Calculated properties

Crystal & Symmetry & System & Method & Remark & Seebeck coefficient at 900 K and a carrier concentration of 1e+18 cm⁻³ [uV/K] & Seebeck coefficient at 900 K and a carrier concentration of 1e+19 cm⁻³ [uV/K] & Seebeck coefficient at 900 K and a carrier concentration of 1e+20 cm⁻³ [uV/K] & Seebeck coefficient at 900 K and a carrier concentration of 1e+21 cm⁻³ [uV/K] \\
\hline
Y2S3 & Pnma & holes & HSE06 + SOC & - & 654 & 457 & 265 & 104 \\
ErPtSb & F-43m & electron transport & r2SCAN + SOC & The undoped crystal's own electrons and holes change the coefficient by 10 μV/K or more up to 10¹⁸ per cm³ at 600 K and up to 10¹⁹ at 900 K, and the second set's often at heavier doping and lower temperature too. Those values hang on the gap, and on giving electrons and holes the same relaxation time. In the DFT code and without spin-orbit coupling, HSE06 gives these bands a gap of 0.67 eV & -7 & -155 & -276 & -165 \\
Cs7Au5O2 & Immm & valence-band holes & r2SCAN + SOC & The undoped crystal's own electrons and holes change the coefficient by 10 μV/K or more up to 10¹⁹ per cm³ at 900 K, and the second set's often at heavier doping and lower temperature too. Those values, of which some even have their sign reversed, hang on the gap, and on giving electrons and holes the same relaxation time. r2SCAN usually makes a gap too narrow. HSE06 gives these bands a gap of 1.71 eV & -285 & 447 & 296 & 89 \\
YCu4In & F-43m & holes & r2SCAN + SOC & The undoped crystal's own electrons and holes change the coefficient by 10 μV/K or more up to 10²⁰ per cm³ at 300 K, up to 10²¹ at 600 K and up to 10²¹ at 900 K, and the second set's often at heavier doping and lower temperature too. Those values hang on the overlap, and on giving electrons and holes the same relaxation time. r2SCAN can close a real gap. HSE06 gives these bands no gap & 6 & 9 & 40 & 135 \\